Simulation summary

trigonal SnSTe (P3m1, no. 156), ultrathin sheet, 1 layer | r2SCAN+D3(BJ) (remark: doubtful) | work function 5.66 eV
trigonal Al<sub>3</sub>Cu (P-3m1, no. 164), (10-10)-oriented surface, 4.8 Å film | PBE+D3(BJ) (remark: doubtful: it includes the strain energy of another functional's geometry) | surface energy 1.09 J/m2